Simulation summary

Within SevenNet-0 (machine-learned potential), Gd3O2F4 (#139) is found to have a compression modulus of 86 GPa.
Within TPSS, V3Pd2Pt (#123) is found to have a calculated VBM–CBM gap of 0.0 eV.
Sc5RhZn4 (P4/mmm) was studied in DFT-PBEsol, where its mean atomic volume equals 18 Å^3/atom.
Within DFT-PBEsol, AgCuZnGeTe4 (#82) (+2% (001) biaxial strain) is found to have a calculated VBM–CBM gap of 0.0 eV.
Within DFT-PBEsol, K2ZrI4Br2 (I4/m) is found to have a calculated VBM–CBM gap of 1.9 eV.
Within DFT-r2SCAN, MgCd5S4Te2 (#156) is found to have an E_form of -0.8 eV/atom.
YHBrI (P-3m1) was studied in rev-vdW-DF2 (remark: without LO-TO splitting), where its highest optical phonon frequency at Γ equals 1026 cm^-1.
La2N3 (#164) was studied in DFT-PBEsol (remark: without LO-TO splitting), where its highest optical phonon frequency at Γ equals 377 cm^-1.